Calculated properties

Q: What does PW6B95-D3(BJ)//ωB97X-D3(BJ) give for the post-reaction complex of the ligand exchange BBr₂CH₃ + Al(CH₃)₃ → BBr(CH₃)₂ + Al(CH₃)₂Br in the gas phase (spin singlet) (remark: not checked against measurements)?
A: The enthalpy at 298 K relative to the separated reactants is -166.4 kJ/mol.

Q: What does r2SCAN-D4//ωB97X-D3(BJ) give for the reactant complex of the gas-phase abstraction Ru(C2H5)Cp(CO)2 + F → Ru(CH3CH)Cp(CO)2 + HF (multiplicity = 2) (remark: not checked against measurements)?
A: The enthalpy at 298 K relative to the separated reactants is -190.7 kJ/mol.

Q: What does PBE0-D3(BJ)//ωB97X-D3(BJ) give for the entrance-channel complex of the gas-phase ReF₆ + Zn(C₂H₅)₂ → Re(C₂H₅)F₅ + Zn(C₂H₅)F exchange reaction (multiplicity = 2) (remark: not checked against measurements; strong spin-orbit coupling is left out)?
A: The enthalpy at 298 K relative to the separated reactants is -12.4 kJ/mol.

Q: What does r2SCAN-D4//ωB97X-D3(BJ) give for the product complex of the gas-phase protolysis WCl6 + (CH3)3CNH2 → W((CH3)3CNH)Cl5 + HCl (singlet) (remark: not checked against measurements)?
A: The enthalpy at 298 K relative to the separated reactants is 20.1 kJ/mol.

Q: What does r2SCAN-D4//ωB97X-D3(BJ) give for the reactant complex of the gas-phase protolysis Ni(dmap)2 + N2H4 → Ni(NH2NH)(dmap) + Hdmap (singlet; Hdmap: 1-dimethylamino-2-propanol, dmap: 1-dimethylamino-2-propoxide) (remark: not checked against measurements)?
A: The enthalpy at 298 K relative to the separated reactants is -31.7 kJ/mol.

Task: estimate the ωB97M-V//ωB97X-D3(BJ) result for the pre-reaction complex of the gas-phase silylation RuF₅ + SiH₂Cl₂ → Ru(SiHCl₂)F₄ + HF (total spin 3/2) (remark: not checked against measurements).
Answer: enthalpy at 298 K relative to the separated reactants -85.7 kJ/mol

Q: What does r2SCAN-D4//ωB97X-D3(BJ) give for the product complex of the gas-phase protolysis TaCp(CO)4 + HCl → TaCl(CO)4 + CpH (singlet) (remark: not checked against measurements)?
A: The enthalpy at 298 K relative to the separated reactants is 26.7 kJ/mol.

Q: What does PBE0-D3(BJ)//ωB97X-D3(BJ) give for the reactant complex of the gas-phase ligand exchange InHCl2 + BH3 → InH2Cl + BH2Cl (singlet) (remark: not checked against measurements)?
A: The enthalpy at 298 K relative to the separated reactants is -110.6 kJ/mol.

Q: What does ωB97M-V//ωB97X-D3(BJ) give for the pre-reactive complex for the protonolysis reaction Ta(CH₃O)I₄ + CH₃OH → Ta(CH₃O)₂I₃ + HI in the gas phase (spin singlet) (remark: not checked against measurements)?
A: The enthalpy at 298 K relative to the separated reactants is -91.8 kJ/mol.

Q: What does PBE0-D3(BJ)//ωB97X-D3(BJ) give for the entrance-channel complex of the gas-phase CoCl₂ + SiH(CH₃)₃ → CoHCl + SiCl(CH₃)₃ exchange reaction (total spin 3/2) (remark: not checked against measurements)?
A: The enthalpy at 298 K relative to the separated reactants is -60.9 kJ/mol.

Q: What does PW6B95-D3(BJ)//ωB97X-D3(BJ) give for the V(N(CH₃)₂)4·HCOOH reactant complex preceding gas-phase protolysis to V(N(CH₃)₂)3(HCOO) + HN(CH₃)₂ (multiplicity = 2) (remark: not checked against measurements)?
A: The enthalpy at 298 K relative to the separated reactants is -36.9 kJ/mol.

Task: estimate the PBE0-D3(BJ)//ωB97X-D3(BJ) result for the reactant complex of the gas-phase oxidative addition Rh(acac) + H2S → RhH(acac)(SH) (triplet; acac: acetylacetonate) (remark: not checked against measurements; a ground state's spin is unsure).
Answer: enthalpy at 298 K relative to the separated reactants -108.7 kJ/mol

Q: What does ωB97M-V//ωB97X-D3(BJ) give for an intermediate in the insertion channel leading to Zr(SiHCl₂)Cl₃ in the gas-phase ZrCl₄ + SiHCl reaction (singlet, containing both reactant and product bonds, off the reaction pathway) (remark: not checked against measurements)?
A: The enthalpy at 298 K relative to the separated reactants is -102.2 kJ/mol.

Q: What does r2SCAN-D4//ωB97X-D3(BJ) give for the product complex of the gas-phase ligand exchange Rh(CH2CHCH2)3 + Al(N(CH3)2)3 → Rh(CH2CHCH2)2(N(CH3)2) + Al(CH2CHCH2)(N(CH3)2)2 (spin singlet) (remark: not checked against measurements)?
A: The enthalpy at 298 K relative to the separated reactants is -69.6 kJ/mol.

Q: What does PW6B95-D3(BJ)//ωB97X-D3(BJ) give for the exit-channel complex of the protolysis WH₃(O)Cl(g) + H₂(g) → WH₄(O)(g) + HCl(g) (spin singlet) (remark: not checked against measurements)?
A: The enthalpy at 298 K relative to the separated reactants is 120.5 kJ/mol.

Q: What does PW6B95-D3(BJ)//ωB97X-D3(BJ) give for the encounter complex of ZrF₄ and (CH₃)₂NNH₂ in the gas-phase protolysis yielding Zr(CH₃N(CH₃)NH)F₃ and HF (spin singlet) (remark: not checked against measurements)?
A: The enthalpy at 298 K relative to the separated reactants is -105.2 kJ/mol.

Task: estimate the PBE0-D3(BJ)//ωB97X-D3(BJ) result for the reactant complex of the gas-phase protolysis CuI + (CH3)2NNH2 → Cu(CH3N(CH3)NH) + HI (spin singlet) (remark: not checked against measurements).
Answer: enthalpy at 298 K relative to the separated reactants -152.0 kJ/mol

Task: estimate the ωB97M-V//ωB97X-D3(BJ) result for the product complex of the gas-phase protolysis TaCp(CO)4 + CH3OH → Ta(CH3O)(CO)4 + CpH (spin singlet) (remark: not checked against measurements).
Answer: enthalpy at 298 K relative to the separated reactants 89.7 kJ/mol

Task: estimate the PBE0-D3(BJ)//ωB97X-D3(BJ) result for the reactant complex of the gas-phase ligand exchange RhCl3 + SiH2Cl2 → RhHCl2 + SiHCl3 (singlet) (remark: not checked against measurements; a ground state's spin is unsure).
Answer: enthalpy at 298 K relative to the separated reactants -72.8 kJ/mol

Task: estimate the ωB97M-V//ωB97X-D3(BJ) result for a gas-phase ligand-exchange intermediate (reactants Ti(CH₃)Cl₃ + Al(C₂H₅)₃, products Ti(C₂H₅)(CH₃)Cl₂ + Al(C₂H₅)₂Cl) (spin multiplicity 1, containing both the breaking and the forming bonds) (remark: not checked against measurements).
Answer: enthalpy at 298 K relative to the separated reactants -41.0 kJ/mol

Task: estimate the PBE0-D3(BJ)//ωB97X-D3(BJ) result for a gas-phase ligand-exchange intermediate (reactants HfF₄ + In(CH₃)₃, products Hf(CH₃)F₃ + In(CH₃)₂F) (spin multiplicity 1, containing both the breaking and the forming bonds) (remark: not checked against measurements).
Answer: enthalpy at 298 K relative to the separated reactants -40.4 kJ/mol

Task: estimate the PW6B95-D3(BJ)//ωB97X-D3(BJ) result for the product complex of the gas-phase protolysis TaH3Cp2 + N2H4 → TaH3(NH2NH)Cp + CpH (singlet) (remark: not checked against measurements).
Answer: enthalpy at 298 K relative to the separated reactants 77.8 kJ/mol

Task: estimate the ωB97M-V//ωB97X-D3(BJ) result for the product complex of the gas-phase abstraction Ru(Me-amd)2(CO)2 + OH → Ru(CH3NC(CH2)NCH3)(Me-amd)(CO)2 + H2O (doublet; Me-amd: N,N'-dimethylacetamidinate) (remark: not checked against measurements).
Answer: enthalpy at 298 K relative to the separated reactants -111.5 kJ/mol

Task: estimate the ωB97M-V//ωB97X-D3(BJ) result for the reactant complex of the gas-phase abstraction Sn(N(CH₃)₂)4 + OH → Sn(CH₃NCH₂)(N(CH₃)₂)3 + H₂O (multiplicity = 2) (remark: not checked against measurements).
Answer: enthalpy at 298 K relative to the separated reactants -170.5 kJ/mol